Computed values

compound, space group, case, theory, remark, calculated bandgap energy [eV]
InPSb (Sb content 11.1%), F-43m, random-alloy phase, HSE, -, 1.1
Cd0.625Pb0.375S, P63/mmc, random-alloy phase, HSE, "The cell didn't keep the structure that is given, since the atoms of one kind of site moved 0.66 Å together, its atoms lie 0.49 Å (rms) from their sites and it was strained by 34%, so its values are those of a distorted form", 1.7
LaTi0.375Y0.625O3, Pnma, random alloy, HSE, -, 2.5
BaZr0.7Si0.3(PO4)2, C2/m, random-alloy phase, HSE, -, 6.2
Mg3TeSe2, Cc, -, r2SCAN+rVV10, -, 3.0
Ga1.5Y0.5O3, C2/m, random alloy, HSE, "The cell didn't keep the structure that is given, since its atoms lie 0.33 Å (rms) from their sites, so its values are those of a distorted form", 4.2
CdTeS (S content 62.9%), F-43m, random-alloy phase, HSE, -, 1.6
Ca2SeBr2, P-3m1, -, r2SCAN+rVV10, -, 3.6
Nb2RhS6, C2/m, -, r2SCAN+rVV10, -, 0.0
MgV2O5, Cmcm, -, r2SCAN+U, -, 2.2
Sr2Mo0.25Fe0.75O4, Immm, random-alloy phase, HSE, -, 0.6
LaIn0.875Sc0.125O3, Pnma, random-alloy phase, HSE, -, 4.7